First-principles data

Q: What does DFT (r2SCAN) give for Hf3MoZn2 [Cmmm]?
A: The per-atom electron population of the occupied Hf(5d) states is 3.3, the occupied Hf 5d band centre relative to E_F is -1.87 eV, the per-atom electron population of the occupied Mo(4d) states is 5.6, the occupied Mo 4d band centre relative to E_F is -1.61 eV, the per-atom electron population of the occupied Zn(3d) states is 9.9 and the occupied Zn 3d band centre relative to E_F is -7.20 eV.

Q: What does DFT (r2SCAN) give for CrNa₄Rh₃S₈ [R3̄m, No. 166]?
A: The per-atom electron population of the occupied Cr(3d) states is 4.7, the occupied Cr 3d band center relative to the valence band maximum is -2.09 eV, the per-atom electron population of the occupied Rh(4d) states is 7.8, the occupied Rh 4d band center relative to the valence band maximum is -2.31 eV, the per-atom electron population of the occupied S(3p) states is 4.7 and the occupied S 3p band center relative to the valence band maximum is -3.12 eV.

Q: What does DFT (r2SCAN) give for Nb₂NiPd [P4/mmm, No. 123]?
A: The per-atom electron population of the occupied Nb(4d) states is 4.3, the occupied Nb 4d band centre relative to E_F is -2.30 eV, the per-atom electron population of the occupied Ni(3d) states is 8.8, the occupied Ni 3d band centre relative to E_F is -1.89 eV, the per-atom electron population of the occupied Pd(4d) states is 9.1 and the occupied Pd 4d band centre relative to E_F is -4.00 eV.

Task: estimate the r2SCAN+U result for MgO₁₀P₂V₂ [C2/m, No. 12].
Answer: per-atom electron population of the occupied V(3d) states 3.0, occupied V 3d band center relative to the valence band maximum -3.62 eV, per-atom electron population of the occupied P(3p) states 1.0, occupied P 3p band center relative to the valence band maximum -6.54 eV, per-atom electron population of the occupied O(2p) states 5.0 and occupied O 2p band center relative to the valence band maximum -4.22 eV

Task: estimate the DFT (r2SCAN) result for CuSn₄Sr [P2₁/m, No. 11].
Answer: per-atom electron population of the occupied Cu(3d) states 9.7, occupied Cu 3d band centre relative to E_F -3.51 eV, per-atom electron population of the occupied Sn(5s) states 1.6, occupied Sn 5s band centre relative to E_F -6.91 eV, per-atom electron population of the occupied Sn(5p) states 2.8 and occupied Sn 5p band centre relative to E_F -2.72 eV

Q: What does DFT (r2SCAN) give for Cr5Rh6Cu [Immm]?
A: The per-atom electron population of the occupied Cr(3d) states is 4.9, the occupied Cr 3d band centre relative to E_F is -2.01 eV, the per-atom electron population of the occupied Rh(4d) states is 8.3, the occupied Rh 4d band centre relative to E_F is -2.82 eV, the per-atom electron population of the occupied Cu(3d) states is 9.7 and the occupied Cu 3d band centre relative to E_F is -2.99 eV.

Task: estimate the DFT (r2SCAN) result for F₅IRb₂ [P1̄, No. 2].
Answer: per-atom electron population of the occupied Rb(4p) states 6.0, occupied Rb 4p band center relative to the valence band maximum -8.20 eV, per-atom electron population of the occupied I(5p) states 3.0, occupied I 5p band center relative to the valence band maximum -3.22 eV, per-atom electron population of the occupied F(2p) states 5.6 and occupied F 2p band center relative to the valence band maximum -2.98 eV

Task: estimate the DFT (r2SCAN) result for O₄PdRb₄ [C2/m, No. 12].
Answer: per-atom electron population of the occupied Rb(4p) states 5.9, occupied Rb 4p band centre relative to E_F -10.88 eV, per-atom electron population of the occupied Pd(4d) states 8.1, occupied Pd 4d band centre relative to E_F -3.96 eV, per-atom electron population of the occupied O(2p) states 5.1 and occupied O 2p band centre relative to E_F -2.06 eV

Q: What does DFT (r2SCAN) give for Ni₉Sc₂Zr [P6₃/mmc, No. 194]?
A: The per-atom electron population of the occupied Sc(3d) states is 1.9, the occupied Sc 3d band centre relative to E_F is -2.40 eV, the per-atom electron population of the occupied Zr(4d) states is 3.1, the occupied Zr 4d band centre relative to E_F is -2.69 eV, the per-atom electron population of the occupied Ni(3d) states is 8.8 and the occupied Ni 3d band centre relative to E_F is -2.10 eV.

Q: What does DFT (r2SCAN) give for Nb5Ga2Ge [I4/mcm]?
A: The per-atom electron population of the occupied Ge(4s) states is 1.2, the occupied Ge 4s band centre relative to E_F is -9.81 eV, the per-atom electron population of the occupied Ge(4p) states is 2.8 and the occupied Ge 4p band centre relative to E_F is -4.01 eV.

Task: estimate the DFT (r2SCAN) result for As₂Sc₆Se₃Sn [C2/m, No. 12].
Answer: per-atom electron population of the occupied As(4s) states 1.6, occupied As 4s band centre relative to E_F -11.58 eV, per-atom electron population of the occupied As(4p) states 4.1, occupied As 4p band centre relative to E_F -3.43 eV, per-atom electron population of the occupied Se(4p) states 4.8 and occupied Se 4p band centre relative to E_F -4.82 eV

Task: estimate the DFT (r2SCAN) result for Pd2RuSe2 [Ibam].
Answer: per-atom electron population of the occupied Pd(4d) states 9.2, occupied Pd 4d band centre relative to E_F -2.77 eV, per-atom electron population of the occupied Ru(4d) states 7.2, occupied Ru 4d band centre relative to E_F -2.89 eV, per-atom electron population of the occupied Se(4p) states 4.2 and occupied Se 4p band centre relative to E_F -4.93 eV

Q: What does r2SCAN+rVV10 give for C₁₀H₁₆CuIN₄Se₂ [C2/c, No. 15]?
A: The per-atom electron population of the occupied N(2p) states is 2.7, the occupied N 2p band center relative to the valence band maximum is -6.66 eV, the per-atom electron population of the occupied H(1s) states is 0.6, the occupied H 1s band center relative to the valence band maximum is -6.80 eV, the per-atom electron population of the occupied Cu(3d) states is 9.8 and the occupied Cu 3d band center relative to the valence band maximum is -1.10 eV.

Q: What does DFT (r2SCAN) give for Eu₃Ga₄Ge₆ [C2/m, No. 12]?
A: The per-atom electron population of the occupied Ga(4p) states is 2.0, the occupied Ga 4p band centre relative to E_F is -3.96 eV, the per-atom electron population of the occupied Ge(4s) states is 1.2, the occupied Ge 4s band centre relative to E_F is -8.99 eV, the per-atom electron population of the occupied Ge(4p) states is 2.8 and the occupied Ge 4p band centre relative to E_F is -3.24 eV.

Q: What does DFT (r2SCAN) give for LaRh₄Sn [F4̄3m, No. 216]?
A: The per-atom electron population of the occupied La(5d) states is 2.4, the occupied La 5d band centre relative to E_F is -2.57 eV, the per-atom electron population of the occupied La(4f) states is 0.2, the occupied La 4f band centre relative to E_F is -1.68 eV, the per-atom electron population of the occupied Rh(4d) states is 8.3 and the occupied Rh 4d band centre relative to E_F is -2.20 eV.

Q: What does DFT (r2SCAN) give for Cu12VAs3S16 [R3c]?
A: The per-atom electron population of the occupied Cu(3d) states is 9.7, the occupied Cu 3d band center relative to the valence band maximum is -2.28 eV, the per-atom electron population of the occupied V(3d) states is 4.0, the occupied V 3d band center relative to the valence band maximum is -3.13 eV, the per-atom electron population of the occupied As(4s) states is 1.5 and the occupied As 4s band center relative to the valence band maximum is -13.27 eV.

Task: estimate the DFT (r2SCAN) result for Bi₂Ti₈V [C2/m, No. 12].
Answer: per-atom electron population of the occupied Ti(3d) states 3.0, occupied Ti 3d band centre relative to E_F -1.30 eV, per-atom electron population of the occupied V(3d) states 4.0, occupied V 3d band centre relative to E_F -1.38 eV, per-atom electron population of the occupied Bi(6s) states 1.6 and occupied Bi 6s band centre relative to E_F -12.03 eV

Task: estimate the DFT (r2SCAN) result for OSiY₃ [Pnma, No. 62].
Answer: per-atom electron population of the occupied Y(4d) states 1.9, occupied Y 4d band centre relative to E_F -2.29 eV, per-atom electron population of the occupied Si(3p) states 3.2, occupied Si 3p band centre relative to E_F -2.36 eV, per-atom electron population of the occupied O(2p) states 4.9 and occupied O 2p band centre relative to E_F -5.60 eV

Task: estimate the r2SCAN+rVV10 result for As₂BiSr₂ [P4/mbm, No. 127].
Answer: per-atom electron population of the occupied As(4p) states 4.4 and occupied As 4p band centre relative to E_F -1.50 eV

Task: estimate the DFT (r2SCAN) result for Ag₃Mg₂S₆Sn [C2/m, No. 12].
Answer: per-atom electron population of the occupied Ag(4d) states 9.8, occupied Ag 4d band centre relative to E_F -3.22 eV, per-atom electron population of the occupied Sn(5s) states 1.2, occupied Sn 5s band centre relative to E_F -8.06 eV, per-atom electron population of the occupied Sn(5p) states 2.0 and per-atom electron population of the occupied S(3p) states 5.0

Q: What does r2SCAN+U give for Ba₂O₆TaV [I4/mmm, No. 139]?
A: The per-atom electron population of the occupied O(2p) states is 5.1 and the occupied O 2p band center relative to the valence band maximum is -3.47 eV.

Task: estimate the r2SCAN+rVV10 result for AuScSrTe₃ [P2₁/m, No. 11].
Answer: per-atom electron population of the occupied Te(5p) states 4.8 and occupied Te 5p band center relative to the valence band maximum -2.83 eV

Q: What does DFT (r2SCAN) give for As₄La₂MgRh₃ [P4̄m2, No. 115]?
A: The per-atom electron population of the occupied As(4s) states is 1.6, the occupied As 4s band centre relative to E_F is -11.64 eV, the per-atom electron population of the occupied As(4p) states is 3.6 and the occupied As 4p band centre relative to E_F is -3.88 eV.

Q: What does DFT (r2SCAN) give for PdSn₆Y₂ [Cmmm, No. 65]?
A: The per-atom electron population of the occupied Y(4d) states is 2.2, the occupied Y 4d band centre relative to E_F is -2.21 eV, the per-atom electron population of the occupied Pd(4d) states is 9.3, the occupied Pd 4d band centre relative to E_F is -3.79 eV, the per-atom electron population of the occupied Sn(5s) states is 1.4 and the occupied Sn 5s band centre relative to E_F is -7.33 eV.

Task: estimate the DFT (r2SCAN) result for Nb2Pd8As [Immm].
Answer: per-atom electron population of the occupied As(4p) states 3.5 and occupied As 4p band centre relative to E_F -5.32 eV

Task: estimate the DFT (r2SCAN) result for CaHK₃O₈P₂ [C2/m, No. 12].
Answer: per-atom electron population of the occupied O(2p) states 5.1 and occupied O 2p band center relative to the valence band maximum -2.31 eV

Task: estimate the r2SCAN+U result for NbNiO₄ [C2/m, No. 12].
Answer: per-atom electron population of the occupied Ni(3d) states 8.0, occupied Ni 3d band centre relative to E_F -3.58 eV, per-atom electron population of the occupied Nb(4d) states 2.5, occupied Nb 4d band centre relative to E_F -4.12 eV, per-atom electron population of the occupied O(2p) states 4.9 and occupied O 2p band centre relative to E_F -3.17 eV

Q: What does r2SCAN+rVV10 give for CdInIBr4 [C2/m]?
A: The per-atom electron population of the occupied Cd(4d) states is 10, the occupied Cd 4d band center relative to the valence band maximum is -7.81 eV, the per-atom electron population of the occupied In(5s) states is 0.9, the occupied In 5s band center relative to the valence band maximum is -6.01 eV, the per-atom electron population of the occupied In(5p) states is 1.4 and the per-atom electron population of the occupied I(5p) states is 5.5.

Q: What does DFT (r2SCAN) give for Al₄BaF₄O₁₆Sr₁₁ [P422, No. 89]?
A: The per-atom electron population of the occupied Ba(5p) states is 5.9, the occupied Ba 5p band center relative to the valence band maximum is -10.87 eV, the per-atom electron population of the occupied Al(3p) states is 0.7, the occupied Al 3p band center relative to the valence band maximum is -2.56 eV, the per-atom electron population of the occupied O(2p) states is 5.3 and the occupied O 2p band center relative to the valence band maximum is -1.59 eV.

Q: What does DFT (r2SCAN) give for CsF₅Te [Pnma, No. 62]?
A: The per-atom electron population of the occupied Cs(5p) states is 6.0, the occupied Cs 5p band center relative to the valence band maximum is -5.16 eV, the per-atom electron population of the occupied Te(5s) states is 1.5, the occupied Te 5s band center relative to the valence band maximum is -7.41 eV, the per-atom electron population of the occupied Te(5p) states is 1.5 and the occupied Te 5p band center relative to the valence band maximum is -4.46 eV.

Q: What does DFT (r2SCAN) give for Bi₂O₈Pd₃Rh [P1̄, No. 2]?
A: The per-atom electron population of the occupied Rh(4d) states is 7.2, the occupied Rh 4d band centre relative to E_F is -2.51 eV, the per-atom electron population of the occupied O(2p) states is 4.9 and the occupied O 2p band centre relative to E_F is -4.20 eV.

Task: estimate the DFT (r2SCAN) result for NiPdTe₃ [Pm, No. 6].
Answer: per-atom electron population of the occupied Te(5p) states 4.2 and occupied Te 5p band centre relative to E_F -3.49 eV